{"compound": "reaction Ti(N(CH3)2)3Cp(g) + 2 SiHCl3(g) + 3 H2(g) → TiSi2(s) + 3 CH3NCH2(g) + 5/2 C2H4(g) + 6 HCl(g)", "method": "r2SCAN+rVV10//rev-vdW-DF2", "remark": "this method missed its lab check, putting depositions too far uphill", "ΔE_elec of reaction [eV]": 9.38, "reaction free energy ΔG(T = 200 °C, pi = 1 bar for each gas) [eV]": 4.94, "reaction free energy ΔG(T = 300 °C, pi = 1 bar for each gas) [eV]": 4.06, "reaction free energy ΔG(T = 400 °C, pi = 1 bar for each gas) [eV]": 3.20}
{"compound": "the reaction Ir(acac)(CO)2(g) + 15/4 O2(g) → Ir(s) + 3 CO2(g) + 4 CO(g) + 2 H2(g) + 3/2 H2O(g)", "system": "acac: acetylacetonate", "method": "optB88-vdW//rev-vdW-DF2", "remark": "this method missed its lab check, putting depositions too far uphill", "ΔE_elec of reaction [eV]": -11.06, "reaction free energy ΔG(T = 200 °C, pi = 1 bar for each gas) [eV]": -15.38, "reaction free energy ΔG(T = 300 °C, pi = 1 bar for each gas) [eV]": -16.17, "reaction free energy ΔG(T = 400 °C, pi = 1 bar for each gas) [eV]": -16.95}
{"compound": "reaction 1/2 [RhCl3]2(g) + 3/2 H2(g) → Rh(s) + 3 HCl(g)", "method": "r2SCAN+rVV10//rev-vdW-DF2", "remark": "this method missed its lab check, putting depositions too far uphill", "ΔE_elec of reaction [eV]": -1.63, "reaction free energy ΔG(T = 200 °C, pi = 1 bar for each gas) [eV]": -2.24, "reaction free energy ΔG(T = 300 °C, pi = 1 bar for each gas) [eV]": -2.37, "reaction free energy ΔG(T = 400 °C, pi = 1 bar for each gas) [eV]": -2.49}
{"compound": "reaction 31/4 RhSi(s) + Rh(Me-amd)(CO)2(g) → 7/4 Rh5Si3(s) + 1/2 Si3N4(s) + SiO2(s) + 15/4 C(s) + 9/4 CH4(g)", "system": "Me-amd: N,N'-dimethylacetamidinate", "method": "optB88-vdW//rev-vdW-DF2", "remark": "this method missed its lab check, putting depositions too far uphill", "ΔE_elec of reaction [eV]": -10.17, "reaction free energy ΔG(T = 200 °C, pi = 1 bar for each gas) [eV]": -10.34, "reaction free energy ΔG(T = 300 °C, pi = 1 bar for each gas) [eV]": -10.36, "reaction free energy ΔG(T = 400 °C, pi = 1 bar for each gas) [eV]": -10.36}